DFT results

formula & case & theory & remark & net spin moment (charge state +3) [μB] & length of the N atom's shortest bond, to O (charge state +3) [Å] & intrinsic atomic orbital (IAO) charge of the N atom (charge state +3) [e] & largest Hirshfeld spin of one atom, on N (charge state +3) [μB] \\
\hline
N replacing O near the interface of an amorphous HfO2 layer on amorphous InGaZn4O7 & 4.0 Å into the amorphous InGaZn4O7 from interface 2, at a site bonded to 1 Ga + 2 Zn & HSE06 & one site in one model & 2 & 1.230 & -0.19 & 1.02 \\